(001)-oriented polar orthorhombic Hf0.5Zr0.5O2 (space group Pca2_1) between short-circuited titanium-terminated TiN(111) electrodes (single-domain ordered-alloy slab with 10 cation planes, rock-salt-structured TiN strained to match it, abrupt contacts, P = 0 for cubic fluorite) was studied in PBEsol with a finer k-mesh on r²SCAN+rVV10 geometries (remark: the same calculation in r2SCAN+rVV10 missed its lab check; includes any change in the interface's bonding), where its change in the electron barrier on polarization switching (pointing away from the electrode minus toward it) equals 0.38 eV. Within PBEsol with a finer k-mesh on r²SCAN+rVV10 geometries, a shorted capacitor of polar (Pca21) ZrO2 (001) between W(110) electrodes (8 cation planes thick, bcc W strained to fit the film, abrupt single-domain model, polarization counted from cubic fluorite, with 1/2 O removed and 1/2 N added for each outermost cation at its top interface, at the bottom electrode) (remark: the same calculation in r2SCAN+rVV10 missed its lab check; includes any change in the interface's bonding) is found to have a change in the electron barrier on polarization switching (pointing away from the electrode minus toward it) of -0.35 eV. the Mo(110)/w-Al0.67Sc0.33N(0001)/Mo(110) capacitor in short circuit (8 cation planes thick, ordered alloy with zigzag chains of the rarer cation, bcc Mo strained to fit the film, single domain, with In in place of all the outermost cations at its top interface, at the bottom electrode) was studied in PBEsol on r²SCAN+rVV10 geometries (remark: the same calculation in r2SCAN+rVV10 missed its lab check; an interface reacted; includes any change in the interface's bonding), where its change in the electron barrier on polarization switching (pointing away from the electrode minus toward it) equals -0.44 eV. Within LDA on r²SCAN+rVV10 geometries, a short-circuited capacitor of tetragonal P4mm PbZr0.5Ti0.5O3(001) with TiC(001) electrodes (16 cation planes thick, ending in (Zr,Ti)O2 below and PbO above, ordered alloy, rock-salt TiC strained to fit the film, abrupt single-domain model, at the top electrode) (remark: the same calculation in r2SCAN+rVV10 missed its lab check; the electrode is strained by up to 7.7%; carriers spilled into the film in r2SCAN+rVV10, so barriers and fields reflect a pinned band edge, not the interface; includes any change in the interface's bonding) is found to have a change in the electron barrier on polarization switching (pointing away from the electrode minus toward it) of 1.47 eV. the WN(0001)/w-Zn0.67Mg0.33O(0001)/WN(0001) junction in short circuit with W termination of both electrodes (8 cation layers, chemically ordered alloy with zigzag chains of the minority cation, NiAs-structured WN strained to fit the film, single ferroelectric domain) was studied in LDA on r²SCAN+rVV10 geometries (remark: the same calculation in r2SCAN+rVV10 missed its lab check; an interface reacted; carriers spilled into the film in r2SCAN+rVV10, so barriers and fields reflect a pinned band edge, not the interface; includes any change in the interface's bonding), where its change in the electron barrier on polarization switching (pointing away from the electrode minus toward it) equals 0.15 eV. Within PBEsol on r²SCAN+rVV10 geometries, a shorted capacitor of wurtzite Al0.67Sc0.33N (0001) between Pt(111) electrodes (8 cation planes thick, ordered alloy with zigzag chains of the rarer cation, fcc Pt strained to fit the film, single domain, with In in place of all the outermost cations at its top interface, at the bottom electrode) (remark: the same calculation in r2SCAN+rVV10 missed its lab check; a band edge is near the Fermi level in r2SCAN+rVV10, so carriers may spill into the film; an interface reacted; includes any change in the interface's bonding) is found to have a change in the electron barrier on polarization switching (pointing away from the electrode minus toward it) of -0.04 eV. Within TASK on r²SCAN+rVV10 geometries, a zero-bias junction of w-AlN(0001) with Ti-terminated TiN(111) on both sides (8 cation planes thick, rock-salt TiN strained to fit the film, abrupt single-domain model, with 2/3 N added for each outermost cation at its top interface, at the bottom electrode) (remark: the same calculation in r2SCAN+rVV10 missed its lab check; an electrode reconstructed; includes any change in the interface's bonding) is found to have a change in the electron barrier on polarization switching (pointing away from the electrode minus toward it) of -0.60 eV. Within LDA on r²SCAN+rVV10 geometries, a shorted metal/ZnO/metal structure ((0001)-oriented wurtzite film, Hf(0001) electrodes) (8-cation-plane film, A3 (hcp) Hf strained to the film's in-plane lattice, single domain) (remark: the same calculation in r2SCAN+rVV10 missed its lab check; an interface reacted; sensitive to the k-mesh; a band edge is near the Fermi level in r2SCAN+rVV10, so carriers may spill into the film; includes any change in the interface's bonding) is found to have a change in the electron barrier on polarization switching (pointing away from the electrode minus toward it) of -0.23 eV. Within RPBE on r²SCAN+rVV10 geometries, (001)-oriented polar orthorhombic HfO2 (space group Pca2_1) between short-circuited titanium-terminated TiN(111) electrodes (8 cation planes thick, rock-salt TiN strained to fit the film, abrupt single-domain model, polarization counted from cubic fluorite, with 1/2 O added for each outermost cation at its top interface, at the bottom electrode) (remark: the same calculation in r2SCAN+rVV10 missed its lab check; includes any change in the interface's bonding) is found to have a change in the electron barrier on polarization switching (pointing away from the electrode minus toward it) of -0.24 eV. Within PBEsol on r²SCAN+rVV10 geometries, the Rh(111)/w-Zn0.67Mg0.33O(0001)/Rh(111) capacitor in short circuit (8 cation layers thick, ordered alloy with minority cations in zigzag chains, fcc Rh strained to match the film, abrupt interfaces, single domain) (remark: the same calculation in r2SCAN+rVV10 missed its lab check; a band edge is near the Fermi level in r2SCAN+rVV10, so carriers may spill into the film; includes any change in the interface's bonding) is found to have a change in the electron barrier on polarization switching (pointing away from the electrode minus toward it) of -0.57 eV. a wurtzite Al0.86B0.14N(0001) slab between two WSi2(110) contacts held at equal potential (8 cation planes thick, ordered alloy with zigzag chains of the rarer cation, tetragonal WSi2 strained to fit the film, single domain) was studied in r²SCAN+rVV10 (remark: this method missed its lab check; an interface reacted; includes any change in the interface's bonding), where its change in the electron barrier on polarization switching (pointing away from the electrode minus toward it) equals 0.51 eV and its effective screening length equals 0.017 Å. a shorted capacitor of polar (Pca21) Hf0.5Zr0.5O2 (001) between Mo(110) electrodes (8 cation planes thick, ordered alloy, bcc Mo strained to fit the film, abrupt single-domain model, polarization counted from cubic fluorite, with Ti in place of all the outermost cations at its top interface, at the top electrode) was studied in PBEsol with a finer k-mesh on r²SCAN+rVV10 geometries (remark: the same calculation in r2SCAN+rVV10 missed its lab check; includes any change in the interface's bonding), where its change in the electron barrier on polarization switching (pointing away from the electrode minus toward it) equals -0.90 eV. Within r²SCAN+rVV10, a shorted capacitor of polar (Pca21) Hf0.5Zr0.5O2 (001) on Ti-ended TiN(111) and under Mo(110) (8 cation planes thick, ordered alloy, rock-salt TiN and bcc Mo strained to fit the film, abrupt single-domain model, polarization counted from cubic fluorite, at the top electrode) (remark: this method missed its lab check; includes any change in the interface's bonding) is found to have a change in the electron barrier on polarization switching (pointing away from the electrode minus toward it) of -0.14 eV and an effective screening length of -0.012 Å. a shorted capacitor of wurtzite Al0.86Sc0.14N (0001) between Nb-ended NbN(111) electrodes (8 cation planes thick, ordered alloy with zigzag chains of the rarer cation, rock-salt NbN strained to fit the film, abrupt single-domain model) was studied in RPBE on r²SCAN+rVV10 geometries (remark: the same calculation in r2SCAN+rVV10 missed its lab check; includes any change in the interface's bonding), where its change in the electron barrier on polarization switching (pointing away from the electrode minus toward it) equals -0.94 eV. Within PBEsol with a finer k-mesh on r²SCAN+rVV10 geometries, the Nb(111)/w-Al0.67Sc0.33N(0001)/Nb(111) capacitor in short circuit (8-cation-plane alloy film, zigzag-chain minority-cation order, Nb (bcc) strained to match, abrupt contacts, single-domain state) (remark: the same calculation in r2SCAN+rVV10 missed its lab check; the electrode is strained by up to 5.3%; includes any change in the interface's bonding) is found to have a change in the electron barrier on polarization switching (pointing away from the electrode minus toward it) of 0.21 eV. a ferroelectric o-phase (Pca21) HfO2 (111) layer between two grounded Ru (0001) contacts (6 cation planes thick, hcp Ru strained to fit the film, abrupt single-domain model, polarization counted from cubic fluorite, with 1/2 O removed and 1/2 N added for each outermost cation at its top interface, at the top electrode) was studied in PBEsol with a finer k-mesh on r²SCAN+rVV10 geometries (remark: the same calculation in r2SCAN+rVV10 missed its lab check; includes any change in the interface's bonding), where its change in the electron barrier on polarization switching (pointing away from the electrode minus toward it) equals 0.11 eV. the Pt(111)/Pca2_1-Hf0.5Zr0.5O2(111)/Pt(111) junction in short circuit (6 cation planes thick, ordered alloy, fcc Pt strained to fit the film, abrupt single-domain model, polarization counted from cubic fluorite, with 1/2 H added for each outermost cation at its top interface, at the top electrode) was studied in r²SCAN+rVV10 (remark: this method missed its lab check; an electrode reconstructed; includes any change in the interface's bonding), where its change in the electron barrier on polarization switching (pointing away from the electrode minus toward it) equals -0.08 eV and its effective screening length equals -0.011 Å. a shorted metal/ZnO/metal structure ((0001)-oriented wurtzite film, Re(0001) electrodes) (8-cation-plane film, A3 (hcp) Re strained to the film's in-plane lattice, single domain) was studied in PBEsol with a finer k-mesh on r²SCAN+rVV10 geometries (remark: the same calculation in r2SCAN+rVV10 missed its lab check; an interface reacted; a band edge is near the Fermi level in r2SCAN+rVV10, so carriers may spill into the film; includes any change in the interface's bonding), where its change in the electron barrier on polarization switching (pointing away from the electrode minus toward it) equals -0.72 eV. a w-GaN(0001) capacitor with NiO2-terminated LaNiO3(001) electrodes under short-circuit boundary conditions (8 cation planes, cubic perovskite LaNiO3 electrodes strained to the film, single domain) was studied in r²SCAN+rVV10 (remark: this method missed its lab check; an electrode reconstructed; an interface reacted; sensitive to spin; includes any change in the interface's bonding), where its change in the electron barrier on polarization switching (pointing away from the electrode minus toward it) equals 0.07 eV and its effective screening length equals 0.002 Å. a ferroelectric o-phase (Pca21) ZrO2 (001) layer between two grounded Mo (110) contacts (8 cation planes thick, bcc Mo strained to fit the film, abrupt single-domain model, polarization counted from cubic fluorite, with 1/2 O added and 1/2 H added for each outermost cation at its top interface, at the bottom electrode) was studied in RPBE on r²SCAN+rVV10 geometries (remark: the same calculation in r2SCAN+rVV10 missed its lab check; includes any change in the interface's bonding), where its change in the electron barrier on polarization switching (pointing away from the electrode minus toward it) equals 0.03 eV. Within TASK on r²SCAN+rVV10 geometries, a ferroelectric o-phase (Pca21) Hf0.5Zr0.5O2 (001) layer between two grounded W (110) contacts (8 cation planes thick, ordered alloy, bcc W strained to fit the film, abrupt single-domain model, polarization counted from cubic fluorite, with Nb in place of all the outermost cations and 1/2 O added for each outermost cation at its top interface, at the top electrode) (remark: the same calculation in r2SCAN+rVV10 missed its lab check; includes any change in the interface's bonding) is found to have a change in the electron barrier on polarization switching (pointing away from the electrode minus toward it) of 0.09 eV. Within PBEsol on r²SCAN+rVV10 geometries, a shorted capacitor of polar (Pca21) ZrO2 (001) between Ti-ended TiN(111) electrodes (8 cation planes thick, rock-salt TiN strained to fit the film, abrupt single-domain model, polarization counted from cubic fluorite, with 1/2 F added for each outermost cation at its top interface, at the bottom electrode) (remark: the same calculation in r2SCAN+rVV10 missed its lab check; a band edge is near the Fermi level in r2SCAN+rVV10, so carriers may spill into the film; electrons in the film probably pin an interface's barrier; includes any change in the interface's bonding) is found to have a change in the electron barrier on polarization switching (pointing away from the electrode minus toward it) of 0.47 eV. Within spin-polarized r²SCAN+rVV10 on geometries relaxed without spin, a shorted metal/Ga0.67Sc0.33N/metal structure ((0001)-oriented wurtzite film, Hf(0001) electrodes) (8 cation layers thick, ordered alloy with zigzag minority-cation chains, hcp Hf strained to match the film, single domain) (remark: the same calculation in r2SCAN+rVV10 missed its lab check; an interface reacted; rough, as the potential in the film isn't linear; includes any change in the interface's bonding) is found to have a change in the electron barrier on polarization switching (pointing away from the electrode minus toward it) of -0.48 eV. (001)-oriented polar orthorhombic Hf0.5Zr0.5O2 (space group Pca2_1) between short-circuited tantalum-terminated TaN(111) electrodes (single-domain ordered-alloy slab with 10 cation planes, rock-salt-structured TaN strained to match it, abrupt contacts, P = 0 for cubic fluorite) was studied in r²SCAN+rVV10 (remark: this method missed its lab check; an electrode reconstructed; includes any change in the interface's bonding), where its change in the electron barrier on polarization switching (pointing away from the electrode minus toward it) equals -0.79 eV and its effective screening length equals -0.057 Å.